Computed values

Within r2SCAN, single-layer Al$_2$Se$_3$ with an α-In$_2$Se$_3$-type structure (in a form with sixfold metals and the middle anion off-centre, on its own relaxed lattice) (remark: not checked against measurements) is found to have a ΔE relative to the polar phase of 126.32 meV per 5-atom cell.
an α-In2Se3-type monolayer of AlInSSe2 (Se-Al-S-In-Se from the bottom) (the polar form is the one with its fourfold metal below, in a form that is polar, but stacked as AbBaC, on the polar form's lattice) was studied in r²SCAN+rVV10 (remark: not checked against measurements), where its ΔE relative to the polar phase equals 2.15 meV per 5-atom cell.
Within PBEsol, an α-In2Se3-type monolayer of In2S2Se (S-In-S-In-Se from the bottom) (the polar form is the one with its fourfold metal below, in a form with sixfold metals and the middle anion centred (AbCaB), on its own relaxed lattice) (remark: not checked against measurements) is found to have a ΔE relative to the polar phase of 41.70 meV per 5-atom cell.
Within LDA, 1L In$_2$Se$_2$Te (α-In$_2$Se$_3$ prototype, bottom→top Se-In-Se-In-Te) (relative to the fourfold-metal-below polar form, a polar AbBaC stacking on its own relaxed lattice) (remark: not checked against measurements; rough, as the gap is nearly or fully closed; the gap closes away from the polar form, so it's sensitive to the k-mesh) is found to have a ΔE relative to the polar phase of 12.98 meV per 5-atom cell.
Within r²SCAN+rVV10, single-layer In$_2$S$_3$ with an α-In$_2$Se$_3$-type structure (in a form with sixfold metals and the middle anion off-centre, on its own relaxed lattice) (remark: not checked against measurements) is found to have a ΔE relative to the polar phase of -51.94 meV per 5-atom cell.
Within LDA, Al$_2$S$_2$Se quintuple layer of α-In$_2$Se$_3$ type (S-Al-Se-Al-S from the top) (in a form that is polar, but stacked as AbBaC, on its own relaxed lattice) (remark: not checked against measurements) is found to have a ΔE relative to the polar phase of -9.35 meV per 5-atom cell.
Within r²SCAN+rVV10, Al$_2$Se$_2$Te quintuple layer of α-In$_2$Se$_3$ type (Se-Al-Te-Al-Se from the top) (in a form with sixfold metals and the middle anion off-centre, on its own relaxed lattice) (remark: not checked against measurements; the gap closes away from the polar form, so it's sensitive to the k-mesh) is found to have a ΔE relative to the polar phase of -5.50 meV per 5-atom cell.
monolayer α-In$_2$Se$_3$ (at +4% biaxial strain, in a form with sixfold metals and the middle anion off-centre, on the polar form's lattice) was studied in PBEsol (remark: not checked against measurements), where its ΔE relative to the polar phase equals 98.64 meV per 5-atom cell.
Within r²SCAN+rVV10, an α-In$_2$Se$_3$-structured AlInS$_2$Se monolayer ordered S-Al-Se-In-S from its bottom face (the polar form is the one with its fourfold metal below, lowest form kept from a search in a 1×1 cell, on the polar form's lattice, space group P3m1) (remark: not checked against measurements; only roughly relaxed, and may have returned to the polar or another known form) is found to have a ΔE relative to the polar phase of -12.00 meV per 5-atom cell, a magnitude of the electrostatic potential step across it of 1.88 V and a height difference h between the uppermost and lowermost atomic planes of 6.23 Å.